DFT results

r²SCAN predicts that ScTaN₂ (#194) has a r²SCAN adhesion energy per unit area on copper (111) of 1.53 J m⁻², a r2SCAN interface energy with Cu(111) of 2.46 J m⁻² and a r2SCAN wetting ratio with Cu(111) of 0.49.
r2SCAN+rVV10 predicts that Cmcm Ta₃N₅(001) with a Pnma Ca₂Sn(001) overlayer has a work of separation of 1.80 J m⁻², a smallest cross-interface atomic separation of 2.32 Å and an interface dipole Δ of -0.378 eV.
r2SCAN+rVV10 with HSE06 band edges gives Fm3̄m SnTe(110) with a F4̄3m ThNiSn(110) overlayer a valence band offset E_v(ThNiSn) − E_v(SnTe) of -0.455 eV and a conduction band offset E_c(ThNiSn) − E_c(SnTe) of -0.477 eV.
r2SCAN+rVV10 gives BaO(001) (rock salt type) covered by Ni(111) a vertical distance across the interface of 2.48 Å.